{"formula": "AsF3", "sg": "Pna21", "xc": "r²SCAN", "static dielectric constant": 3.6, "experiment": "static permittivity = 5.7 (solid, below -6 C)"}
{"formula": "NaBaIrH6", "sg": "F-43m", "xc": "r²SCAN", "maximum electromechanical coupling coefficient k_t² [%]": 6.9, "maximum longitudinal piezoelectric coefficient d33 [pC/N]": 22.5, "maximum longitudinal piezoelectric stress coefficient [C m⁻²]": 0.57, "maximum longitudinal piezoelectric voltage coefficient [mV m/N]": 222.0, "hydrostatic piezoelectric charge coefficient [pC/N]": 0.0, "maximum shear piezoelectric coefficient [pC/N]": 39.0}
{"formula": "Ba3MnN3", "sg": "P63/m", "xc": "r2SCAN+rVV10", "degree of current spin polarization (negative when minority-spin dominated) [%]": 0.0, "vF (rms) [10⁵ m/s]": 2.65, "minimum plasma energy ħω_p over all directions [eV]": 0.35, "ρλ figure of merit [10⁻¹⁶ Ω m²]": 52.0, "minimum ρλ over the transport axes [10⁻¹⁶ Ω m²]": 18.1, "ρλ along the worst axis [10⁻¹⁶ Ω m²]": 847.9}
{"formula": "Mg2AsI", "sg": "R-3m, No. 166", "xc": "r2SCAN+rVV10", "mh* along the heaviest direction [m₀]": 15.49, "energy separation to the next band at the valence band maximum [eV]": 0.00, "limited DOS effective mass of electrons [m₀]": 0.60}